First-principles data

gas-phase reaction HfCl4 + NH3 → HfCl3(NH2) + HCl by r2SCAN-D4//PBE0-D3(BJ) (remark: not checked against measurements) => reaction enthalpy at 298 K 77.0 kJ/mol
amorphous InGaZnO4 of low density (4.75 g/cm³), O atom (bonded to 3 In and 1 Ga; 3.97 Å from the defect) at an O vacancy (charge 0; the missing O was bonded to 3 In and 1 Ga; nearest metals In at 2.0 Å, Ga at 2.0 Å, In at 2.2 Å, In at 2.5 Å and Zn at 3.5 Å) by HSE06 on r2SCAN geometries (remark: such values missed their lab check; a learned potential made the glass) => quadrupole coupling C_Q of ¹⁷O 1.97 MHz
SiH3 on the (110) surface of molybdenum precovered with 1.7 (CH3)3CN species per nm², surface cell area 1.75 nm² by r2SCAN+rVV10//rev-vdW-DF2 (remark: the same calculation in rev-vdW-DF2 missed its lab check on clean surfaces; an adsorbed state may be short-lived; the clean surface's cell may differ in width) => change in adsorption energy from the clean surface (positive if weaker) -0.08 eV
scandium monosilicide (ScSi) in #63, 0.2 at% Si above stoichiometry by PBEsol + transition-state theory with r2SCAN vibrations (remark: the same calculation in r2SCAN missed its lab check on diffusion in compounds; a lower path may exist) => Arrhenius activation energy at 300 °C of the net-transport (not tracer) diffusivity of whole formula units (along a) 3.26 eV, log10 of the net-transport (not tracer) diffusivity of whole formula units in cm²/s at 100 °C (along a) -45.7, log10 of the net-transport (not tracer) diffusivity of whole formula units in cm²/s at 300 °C (along a) -30.3, log10 of the net-transport (not tracer) diffusivity of whole formula units in cm²/s at 400 °C (along a) -26.1
diamond cubic Si in Fd-3m, vacancy of Si next to interstitial F, net spin 0 μB at charge +1 and 1 μB at charge 0 by r2SCAN => mass-weighted displacement ΔQ between the charge states (+1/0) 4.20 amu^½ Å, largest displacement of an atom between the charge states (+1/0) 0.41 Å
monoclinic zirconium oxide, zirconium-site aluminum (AlZr), spin state with total moment 2 μB for defect charge +1 and 1 μB for defect charge 0 by HISS + one-dimensional multiphonon theory with HSE06 coupling (remark: the same atoms are lower as another defect; the host also self-traps holes; such values missed their lab check badly, and real capture can be far faster) => direct multiphonon capture cross-section at 300 K (hole capture at charge 0) 8.6e-15 cm²
bilayer PtS2 stacked AbC AcB with one layer rotated in plane by 180°, εxx = εyy = +2%, atomic planes listed from the bottom, A/B/C for anions and a/b/c for cations by LDA (remark: not checked against measurements) => valence band maximum relative to the vacuum above -5.807 eV, conduction band minimum relative to the vacuum above -4.968 eV
wurtzite-phase ZnO(0001) hydroxylated to a coverage of 5.6 bridge-bonded OH per nm², reaction MoO2Cl2 → MoO2Cl* + Cl*, 1.08 nm² slab cell, gas phase at 10 Pa by transition-state theory on ωB97M-V//r2SCAN+rVV10 (remark: r2SCAN+rVV10 missed its lab check on sticking probabilities; a higher saddle may lie on the way; a lower path may exist; includes a rearrangement of the surface; other bonds change too; the polar slab has an unscreened field; the product can fall back, so it assumes a further step that takes 1 s) => log10 of the net rate per site in s⁻¹, ignoring competing reactions (150 °C) 0.2, log10 of the net rate per site in s⁻¹, ignoring competing reactions (250 °C) 0.2, log10 of the net rate per site in s⁻¹, ignoring competing reactions (350 °C) 0.2, log10 of the net rate per site in s⁻¹, ignoring competing reactions (450 °C) 0.3
amorphous SiO2 with 4.1 OH per nm², etch step (*O)2SiF2 + HF(g) + HF(g) → (*O)SiF3 + *OH + HF(g) (HF breaking the Si-O back bond, with a second HF as the proton's relay; once the site has reacted with 1 HF), at a site where one Si atom starts bonded to F at 1.57, F at 1.57, O at 1.61, O at 1.61 Å, 1.45 nm² cell by rev-vdW-DF2//r2SCAN+rVV10 (remark: not checked against measurements; one patch of a glass that a learned potential made; one site of one small amorphous model; the surface is metastable, as it has a lower form) => co-adsorption energy of both molecules before reaction (negative if bound) -1.19 eV, reaction energy (from the separated reactants to the separated products) -0.50 eV, reaction energy (from the separated reactants to the separated products, at the best site found) -0.58 eV, reaction energy (from the separated reactants to the adsorbed products, before desorption) -0.82 eV, desorption energy of the gaseous product 0.31 eV
structurally rearranged amorphous Si3N4 surface bearing NH2 and NH groups, one impact of a neutral 15 eV Ar atom, incident along the normal, aimed at a point 0.1 Å from the middle of the widest gap between the top atoms, on a line that passes 1.87 Å from H 2.1 Å below the top and 0.54 Å from N 3.1 Å below the top, slab at 0 K, depths below the host's highest atom, negative above it by r2SCAN molecular dynamics (remark: one trajectory, not a mean; a learned potential made the glass) => distance from the projectile to its nearest atom (at 1.3 fs) 3.31 Å, distance from the projectile to its nearest atom (at 8.8 fs) 2.80 Å, distance from the projectile to its nearest atom (at 16.3 fs) 2.37 Å, distance from the projectile to its nearest atom (at 25.3 fs) 1.97 Å, distance from the projectile to its nearest atom (at 29.8 fs) 1.88 Å, distance from the projectile to its nearest atom (at 38.8 fs) 2.17 Å
Si40C44H60 model of a-SiC:H at 42 at% H, one H2 molecule, most stable site in a single supercell, center 2.74 Å from the nearest unperturbed host atom, shortest guest–host distance d(H–H) = 2.60 Å, static by r2SCAN+rVV10 (remark: the glass is a bond-switching model) => Bader charge of the molecule 0.00 e, bond length in the molecule 0.747 Å, largest displacement of an atom of the glass 0.05 Å, strain energy of the glass 0.00 eV
CuAl2 in I4/mcm, Ti migration by the vacancy mechanism, on Al's site, paired with a vacancy of Al by optB86b-vdW on r2SCAN geometries (remark: not checked against measurements; activation energies built on it missed their lab check) => migration barrier (within the (110) plane) 1.31 eV, upper bound on the migration barrier (in all three dimensions) 2.50 eV, top of the highest hop in which the guest moves (above the lowest guest-vacancy pair) 1.28 eV
am-In2O3, metal with a share of the trapped electrons at an O vacancy holding one H (charge -1; with two electrons trapped on metals) by LAK ΔSCF on r2SCAN geometries (remark: not checked against measurements; a learned potential made the glass; most sites may ionize in a larger cell; some sites include a lasting rearrangement of the glass; most sites are probably less stable than at charge +1) => scatter (1σ) of the core-level In 3d binding-energy shift (over 5 sites where that is In) 0.22 eV
HfO2 in non-crystalline form, reaction Hf-O + HBr → Hf-Br + H-O of one molecule with one Hf-O bond, at one 2.21 Å bond picked as typical, with the attacked Hf bonded to 6 O, and the leaving O to 4 Hf at angles of 92°, 97° and 121° to the bond, in the product by r2SCAN+rVV10 (remark: a learned potential made the glass; other bonds change too; the molecule falls apart with no barrier) => distance from the attacked Hf to the leaving O 4.01 Å, distance from the attacked Hf to the molecule's Br 2.91 Å, distance from the molecule's Br to the transferred H 2.56 Å, distance from the leaving O to the transferred H 0.98 Å
2H-WS2:Br (P63/mmc, [Br] = 5.7×10²⁰ cm⁻³, 1.56% of S sites), non-SOC calculation, bulk layered phase, ordered array of charge-neutral dopants, undoped lattice constants from r2SCAN+rVV10 by TASK on r2SCAN+rVV10 geometries (remark: not checked against measurements; its carriers are neither clearly free nor bound) => computed mean energy of the majority-spin impurity band in the gap (above the valence band edge) 1.28 eV, computed bottom of the majority-spin impurity band in the gap (above the valence band edge) 1.13 eV, computed top of the majority-spin impurity band in the gap (above the valence band edge) 1.40 eV, filling of the majority-spin impurity band in the gap 65 %, share on Br of the majority-spin impurity band in the gap 8 %, share on Br's neighbors of the majority-spin impurity band in the gap 52 %
Lu2Cu2In in #127, r2SCAN-optimized geometry by r2SCAN => product ρλ of resistivity and mean free path (constant mean free path, along a) 17.4 ×10⁻¹⁶ Ω m², product ρλ of resistivity and mean free path (constant mean free path, along c) 7.85 ×10⁻¹⁶ Ω m², product ρλ of resistivity and mean free path (constant mean free path, from the conductivity's mean over directions) 12.4 ×10⁻¹⁶ Ω m²
amorphous 1:3:6 indium-gallium-zinc oxide, Zn atom (with a share of the trapped electrons; neighbours O at 1.91 and 1.97 Å; nearest metal In at 2.61 Å; 3.76 Å from the defect) at interstitial H (charge -1; as a hydroxyl; nearest metals Zn at 2.4 Å, Zn at 2.4 Å, Zn at 2.6 Å, Ga at 2.7 Å and Ga at 2.8 Å) by LAK on r2SCAN geometries (remark: such values missed their lab check; a learned potential made the glass; metals trap two of the electrons, and in HSE06 such forms are almost never as stable as charge +1; includes a lasting rearrangement of the glass) => quadrupole coupling C_Q of ⁶⁷Zn 42.1 MHz, field-gradient asymmetry η 0.35
interstitially incorporated Ir in amorphous ZrB2, largest interstitial voids as initial sites, relaxed, arithmetic mean over sites by r2SCAN (remark: not checked against measurements; a learned potential made the glass) => solution energy (against bulk Ir) -0.83 eV
intermediate in the aqueous cleavage of the Al-N bond of Al(OH)2(H2O)-NHAl(OH)2(H2O) (a cluster model of AlN) by acetic acid, 3 further explicit waters, etchant at 1 mol/L, a path on which the metal first binds the new group; at this point: with the bond whole and a new group other than water on the metal by ωB97M-V/SMD//B3LYP-D4 => Al-N Wiberg bond order (bond to the leaving group) 0.45, intrinsic atomic orbital charge on the central Al 1.48 e, intrinsic atomic orbital charge on the leaving N -1.05 e
hydroxylated β-Ga2O3(010), with 5.8 terminal OH and 5.8 bridging OH per nm², reaction O-H* + ZnCl2 → O-ZnCl* + HCl (first ligand exchange), 1.37 nm² cell by rev-vdW-DF2//r2SCAN+rVV10 (remark: not checked against measurements) => reaction energy (from the separated reactants to the separated products) -0.56 eV, reaction energy (from the separated reactants to the adsorbed products, before desorption) -0.97 eV, desorption energy of the gaseous product 0.42 eV
the reaction IrF6* → IrF5* + F* on Ir(211) by rev-vdW-DF2 => Ir-F distance in the transition state (breaking bond) 2.19 Å, magnitude of the transition state's imaginary frequency (rigid slab) 11 cm-1, net Bader charge on the adsorbate in the transition state -1.33 e, zero-point correction to the forward barrier -0.01 eV
magnesia (MgO) in #225, magnesium-site hafnium (HfMg) by r2SCAN with HSE06 band edges (remark: a further charge may be stable) => highest stable charge 2 e, lowest stable charge 0.00 e
clean TiN(100), MoCl5 adsorbed on a full inhibitor layer of trichloro(propyl)silane (bound by Si(nPr)Cl3 → SiC3H7Cl2* + Cl*; 1.7 per nm²), less one molecule per cell,, 1.78 nm² supercell by transition-state theory on optB88-vdW//r2SCAN+rVV10 (remark: not checked against measurements; its electronic state is in doubt; with estimated vibrations) => Arrhenius activation energy of molecular desorption (400 °C) 5.20 eV, log10 of the rate constant of molecular desorption in s⁻¹ (250 °C) -30.9, log10 of the rate constant of molecular desorption in s⁻¹ (400 °C) -19.7, log10 of the rate constant of molecular desorption in s⁻¹ (550 °C) -12.6
chlorine-terminated Ge(111) surface, reaction H(g) + Cl* → HCl(g) (abstraction by a radical) at a surface Ge atom, 1.25 nm² surface cell by r2SCAN+rVV10 => H-Cl distance at the transition state (a bond that the reaction forms) 1.98 Å, Ge-Cl distance at the transition state (a bond that the reaction breaks) 2.21 Å, lower bound on the transition state's imaginary frequency 415 cm-1